crystal	space group	theory	mean distance from the Ag site to its first shell of neighbours [Å]
Fr2Ag3I2Br3	C2/m	r2SCAN	2.917
Ag2HSeI	P21/m	r2SCAN	2.851